Calculated properties

We ran HSE06 on r²SCAN geometries on an O atom (bonded to 1 Ga and 2 Zn; 2.53 Å from the defect) at interstitial H (charge -1; as H on metal; nearest metals Ga at 1.5 Å, Zn at 2.3 Å, Ga at 2.5 Å, Ga at 2.9 Å and Zn at 3.0 Å) in amorphous InGaZnO4 (remark: such values missed their lab check; a learned potential made the glass; the structure isn't a minimum in HSE06; usually not the lowest form at this charge; the sign means little, as η is near 1) and found that its quadrupole coupling C_Q of ¹⁷O is 4.71 MHz.
We ran LAK on r²SCAN geometries on an O atom (bonded to 3 In and 1 Ga; 2.99 Å from the defect) at an O vacancy (charge 0; the missing O was bonded to 4 In; nearest metals In at 1.7 Å, In at 1.9 Å, In at 2.4 Å, In at 2.7 Å and In at 3.6 Å) in amorphous In-Ga-Zn-O (In:Ga:Zn = 2:1:1) (remark: such values missed their lab check; a learned potential made the glass) and found that its quadrupole coupling C_Q of ¹⁷O is 3.87 MHz.